First-principles data

hexagonal gallium nitride, Li-Be pair (Li_i–Be_Ga), charge 0, atom: N with 1 Be at 1.70 Å and 3 Ga at 1.94 to 1.95 Å, 1.7 Å from the defect
functional: r²SCAN ΔSCF
remark: such values missed their lab check
N 1s XPS chemical shift relative to the defect-free host: -0.34 eV
N 1s BE shift due to initial-state effects, relative to the perfect lattice: -0.46 eV
ΔE_B(N 1s) due to final-state effects (vs. the pristine host): 0.12 eV

wurtzite AlN (space group P63mc), Zn on Al's site next to a vacancy of N, charge +2, atom: N with 3 Al at 1.85 to 1.88 Å and 1 Zn at 1.93 Å, 1.9 Å from the defect
functional: r²SCAN ΔSCF
remark: such values missed their lab check
N 1s XPS chemical shift relative to the defect-free host: 0.47 eV
N 1s BE shift due to initial-state effects, relative to the perfect lattice: 0.66 eV
ΔE_B(N 1s) due to final-state effects (vs. the pristine host): -0.19 eV

adsorbate-free Cu(100), N atom (in C2H6N; bonded to 2 C, and to 2 Cu of the surface) of reacted Sn(NMe2)4 (split into C6H18N3Sn (on Cu) and C2H6N (on Cu)), areal coverage of 0.99 per square nanometer
functional: r²SCAN ΔSCF on r²SCAN+rVV10 geometries
remark: not checked against measurements; other products may be lower
N 1s BE shift vs. N bonded to 2 C and Sn in Sn(NMe2)4(g) (WF of adsorbate-free surface added): -1.13 eV
N 1s initial-state CLS (vs. N bonded to 2 C and Sn in gas-phase TDMASn, adsorbate-free surface work function added): 1.35 eV
final-state (screening) part of the N 1s shift (relative to N bonded to 2 C and Sn in gaseous Sn(NMe2)4, after adding the adsorbate-free surface's work function): -2.48 eV

bare Si(100) p(2×2) surface with tilted dimers, N atom (bonded to 2 C and Si, and to Si of the surface; one of 2 alike) of intact adsorbed SiH2(NEt2)2, areal coverage of 0.42 per square nanometer
functional: HSE06 ΔSCF on r²SCAN+rVV10 geometries
remark: not checked against measurements; partly dissociated, with a bond stretched by over 18%; at best metastable, as a reacted form is lower
ΔBE(N 1s) relative to N bonded to 2 C and Si in vapor-phase SiH2(NEt2)2: 0.42 eV